First-principles data

| Compound | System | Functional | Remark | Result |
|---|---|---|---|---|
| amorphous In-Ga-Zn oxide (In:Ga:Zn = 2:1:1) | O atom (bonded to 1 In and 3 Zn; 3.91 Å from the defect) at an O vacancy (charge 0; the missing O was bonded to 1 In, 1 Ga and 2 Zn; nearest metals In at 1.5 Å, Ga at 1.8 Å, Zn at 1.8 Å, Zn at 2.8 Å and Ga at 3.7 Å) | LAK on r²SCAN geometries | such values missed their lab check; a learned potential made the glass; the sign means little, as η is near 1 | ¹⁷O quadrupolar coupling constant C_Q -1.69 MHz |
| indium zinc oxide (amorphous, 1 In per 1 Zn) | O atom (bonded to 3 In and 1 Zn; 3.51 Å from the defect) at interstitial H (charge +1; as a hydroxyl; nearest metals In at 2.6 Å, In at 2.6 Å, In at 2.7 Å, In at 2.8 Å and In at 2.8 Å) | HSE06 on r²SCAN geometries | such values missed their lab check; a learned potential made the glass; includes a lasting rearrangement of the glass | ¹⁷O quadrupolar coupling constant C_Q 1.91 MHz |
| amorphous InGaZnO4 with a low mass density of 5.53 g cm⁻³ | O atom (bonded to 1 In and 2 Ga at 1.88 to 2.04 Å), no defects, quench #6 | HSE06 on r²SCAN geometries | such values missed their lab check; a learned potential made the glass | ¹⁷O quadrupolar coupling constant C_Q 6.51 MHz |
| amorphous In-Ga-Zn oxide (In:Ga:Zn = 4:2:3) | O atom (bonded to 1 In, 2 Ga and 1 Zn; to 2 Ga and 1 Zn without the defect; 3.07 Å from the defect) at an O vacancy (charge +2; the missing O was bonded to 2 In, 1 Ga and 1 Zn; nearest metals Zn at 2.0 Å, In at 2.3 Å, In at 2.4 Å, Ga at 2.5 Å and Ga at 2.7 Å) | r2SCAN meta-GGA | such values missed their lab check; a learned potential made the glass | ¹⁷O quadrupolar coupling constant C_Q 4.71 MHz; quadrupolar asymmetry parameter η_Q 0.86 |
| amorphous oxide with a metal composition of In:Ga:Zn = 1:1:2 | O atom (bonded to 1 In, 2 Ga and 1 Zn at 1.88 to 2.11 Å), no defects, quench #4 | r2SCAN meta-GGA | such values missed their lab check; a learned potential made the glass | ¹⁷O quadrupolar coupling constant C_Q 3.21 MHz; quadrupolar asymmetry parameter η_Q 0.35 |
| amorphous oxide with a metal composition of In:Ga:Zn = 1:4:1 | O atom (bonded to 3 Ga and 1 Zn; 2.67 Å from the defect) at interstitial H (charge +1; as a hydroxyl; nearest metals Ga at 2.3 Å, Zn at 2.5 Å, Ga at 2.5 Å, Ga at 2.5 Å and Zn at 2.8 Å) | LAK on r²SCAN geometries | such values missed their lab check; a learned potential made the glass | ¹⁷O quadrupolar coupling constant C_Q 1.99 MHz |
| gallium zinc oxide (amorphous, 1 Ga per 1 Zn) | O atom (bonded to 2 Ga and 1 Zn; 2.87 Å from the defect) at an O vacancy holding one H (charge -1; as H on metal; the missing O was bonded to 2 Ga and 2 Zn; nearest metals Zn at 1.9 Å, Ga at 2.1 Å, Ga at 2.1 Å, Zn at 2.2 Å and Zn at 3.2 Å) | r2SCAN meta-GGA | such values missed their lab check; a learned potential made the glass; metals trap two of the electrons, and in HSE06 such forms are almost never as stable as charge +1 | ¹⁷O quadrupolar coupling constant C_Q 5.97 MHz; quadrupolar asymmetry parameter η_Q 0.86 |
| amorphous oxide with a metal composition of In:Ga:Zn = 5:1:3 | O atom (bonded to 2 In and 1 Zn at 1.92 to 2.06 Å), no defects, quench #4 | r2SCAN meta-GGA | such values missed their lab check; a learned potential made the glass | ¹⁷O quadrupolar coupling constant C_Q 4.62 MHz; quadrupolar asymmetry parameter η_Q 0.47 |
| indium zinc oxide (amorphous, 2 In per 1 Zn) | O atom (bonded to 2 In and 2 Zn; to 2 In and 1 Zn without the defect; 3.91 Å from the defect) at interstitial H (charge +1; as a hydroxyl; nearest metals Zn at 2.4 Å, In at 2.7 Å, In at 2.7 Å, Zn at 2.8 Å and In at 2.9 Å) | HSE06 on r²SCAN geometries | such values missed their lab check; a learned potential made the glass; includes a lasting rearrangement of the glass; the sign means little, as η is near 1 | ¹⁷O quadrupolar coupling constant C_Q -1.55 MHz |
| amorphous oxide with a metal composition of In:Ga:Zn = 3:1:2 | O atom (bonded to 2 In and 2 Zn; 2.91 Å from the defect) at an O vacancy holding one H (charge -1; as H on metal; the missing O was bonded to 3 In; nearest metals In at 1.5 Å, In at 2.2 Å, Ga at 2.5 Å, In at 2.7 Å and In at 3.5 Å) | LAK on r²SCAN geometries | such values missed their lab check; a learned potential made the glass; it may ionize in a larger cell; metals trap two of the electrons, and in HSE06 such forms are almost never as stable as charge +1; includes a lasting rearrangement of the glass | ¹⁷O quadrupolar coupling constant C_Q -1.98 MHz |
| amorphous In-Zn oxide (In:Zn = 5:1) | O atom (bonded to 3 In and 1 Zn; to 2 In and 1 Zn without the defect; 3.00 Å from the defect) at interstitial H (charge -1; as a hydroxyl; nearest metals In at 2.4 Å, In at 2.7 Å, In at 2.7 Å, In at 2.7 Å and In at 2.8 Å) | LAK on r²SCAN geometries | such values missed their lab check; a learned potential made the glass; it may ionize in a larger cell; metals trap two of the electrons, and in HSE06 such forms are almost never as stable as charge +1 | ¹⁷O quadrupolar coupling constant C_Q -2.84 MHz |
| amorphous In-Ga-Zn oxide (In:Ga:Zn = 1:3:6) | O atom (bonded to 3 Zn; 3.05 Å from the defect) at an O vacancy (charge +2; the missing O was bonded to 4 Zn; nearest metals Zn at 2.2 Å, Zn at 2.3 Å, Zn at 2.5 Å, Zn at 2.6 Å and Zn at 2.7 Å) | LAK on r²SCAN geometries | such values missed their lab check; a learned potential made the glass; the sign means little, as η is near 1 | ¹⁷O quadrupolar coupling constant C_Q 4.55 MHz |
| amorphous In-Ga-Zn oxide (In:Ga:Zn = 2:2:1) | O atom (bonded to 3 In; 3.27 Å from the defect) at interstitial H (charge -1; as a hydroxyl; nearest metals Zn at 2.4 Å, In at 2.7 Å, In at 2.8 Å, Ga at 2.9 Å and In at 3.1 Å) | HSE06 on r²SCAN geometries | such values missed their lab check; a learned potential made the glass; metals trap two of the electrons, and in HSE06 such forms are almost never as stable as charge +1 | ¹⁷O quadrupolar coupling constant C_Q 4.44 MHz |
| amorphous oxide with a metal composition of In:Ga:Zn = 1:1:4 | O atom (bonded to 4 Zn; 3.76 Å from the defect) at interstitial H (charge +1; as a hydroxyl; nearest metals Zn at 2.5 Å, Zn at 2.5 Å, Zn at 2.6 Å, Zn at 2.7 Å and Ga at 3.2 Å) | LAK on r²SCAN geometries | such values missed their lab check; a learned potential made the glass | ¹⁷O quadrupolar coupling constant C_Q 1.95 MHz |
| indium gallium oxide (amorphous, 1 In per 1 Ga) | O atom (bonded to 3 In at 2.07 to 2.28 Å), no defects, quench #2 | LAK on r²SCAN geometries | such values missed their lab check; a learned potential made the glass | ¹⁷O quadrupolar coupling constant C_Q 3.69 MHz |
| amorphous oxide with a metal composition of In:Ga:Zn = 10:1:1 | O atom (bonded to 3 In and 1 Zn; 2.55 Å from the defect) at interstitial H (charge -1; as H on metal; nearest metals In at 2.0 Å, In at 2.0 Å, In at 2.5 Å, In at 3.0 Å and Zn at 3.1 Å) | LAK on r²SCAN geometries | such values missed their lab check; a learned potential made the glass; usually not the lowest form at this charge | ¹⁷O quadrupolar coupling constant C_Q -1.95 MHz |
| amorphous Ga2O3 | O atom (bonded to 3 Ga; 2.65 Å from the defect) at an O vacancy holding one H (charge -1; as H on metal; the missing O was bonded to 3 Ga; nearest metals Ga at 1.3 Å, Ga at 1.8 Å, Ga at 2.5 Å, Ga at 3.0 Å and Ga at 3.1 Å) | LAK on r²SCAN geometries | such values missed their lab check; a learned potential made the glass; metals trap two of the electrons, and in HSE06 such forms are almost never as stable as charge +1 | ¹⁷O quadrupolar coupling constant C_Q 4.68 MHz |
| amorphous oxide with a metal composition of In:Ga:Zn = 1:2:1 | O atom (bonded to 1 In, 1 Ga and 1 Zn; 2.93 Å from the defect) at an O vacancy holding two H (charge +2; as one H on metal and a hydroxyl; the missing O was bonded to 1 In, 2 Ga and 1 Zn; nearest metals Ga at 1.7 Å, Ga at 2.2 Å, In at 2.4 Å, Zn at 2.5 Å and Zn at 3.6 Å) | LAK on r²SCAN geometries | such values missed their lab check; a learned potential made the glass | ¹⁷O quadrupolar coupling constant C_Q 4.42 MHz |